Calculated properties

Rb2KYBr6 [P21/c]; r2SCAN+rVV10; volume per atom: 36.5 Å³ per atom
FePdF6 [R-3, no. 148]; r2SCAN+U; volume per atom: 12.6 Å³ per atom
CaPt2Al3 [C2/m]; r2SCAN meta-GGA; volume per atom: 19.1 Å³ per atom
Na2DyBiSe4 [P2/m]; r2SCAN+rVV10; volume per atom: 25.7 Å³ per atom
Y3Pd4Si4 [Immm, no. 71]; r2SCAN meta-GGA; volume per atom: 18.6 Å³ per atom
211 MAX phase vanadium aluminum carbide; r2SCAN meta-GGA; volume per atom: 11.8 Å³ per atom
La2WO4(TeO3)2 [C2/c, no. 15]; r2SCAN meta-GGA; volume per atom: 14.8 Å³ per atom
KCeMnWO6 [R3m, no. 160]; r2SCAN+U; volume per atom: 13.2 Å³ per atom
RbMnSbCl6 [P312, no. 149]; r2SCAN+U+rVV10; volume per atom: 31.0 Å³ per atom
Zn11Sn [I41/amd, no. 141]; r2SCAN meta-GGA; volume per atom: 15.8 Å³ per atom
Mn2GaS4 [Fd-3m, no. 227]; r2SCAN meta-GGA; volume per atom: 19.0 Å³ per atom
NpB12 [Fm-3m]; r2SCAN meta-GGA; volume per atom: 8.1 Å³ per atom
Pb3In2Cl8 [C2/m, no. 12]; r2SCAN+rVV10; volume per atom: 34.1 Å³ per atom
V2RuIr5 [Amm2, no. 38]; r2SCAN meta-GGA; volume per atom: 13.7 Å³ per atom
Pd2Cu [P63/mmc, no. 194]; r2SCAN meta-GGA; volume per atom: 14.0 Å³ per atom
SrMg2Pd2Sn2 [R-3m, no. 166]; r2SCAN meta-GGA; volume per atom: 22.9 Å³ per atom
MoFe4Pt5 [P4/mmm, no. 123]; r2SCAN meta-GGA; volume per atom: 14.2 Å³ per atom
SrCeTcN4 [P21/m, no. 11]; r2SCAN meta-GGA; volume per atom: 16.9 Å³ per atom
MnCo4Al3 [Pmmm, no. 47]; r2SCAN meta-GGA; volume per atom: 11.5 Å³ per atom
CaY2GaO [P4/mmm, no. 123]; r2SCAN meta-GGA; volume per atom: 20.7 Å³ per atom
BaNi2S3 [Cmcm, no. 63]; r2SCAN meta-GGA; volume per atom: 20.9 Å³ per atom
Zr4RhIr [I422, no. 97]; r2SCAN meta-GGA; volume per atom: 20.2 Å³ per atom
Sr4UN4 [C2/m, no. 12]; r2SCAN+rVV10; volume per atom: 22.6 Å³ per atom
Fr2SeBr4Cl2 [I4/mmm]; r2SCAN+rVV10; volume per atom: 33.8 Å³ per atom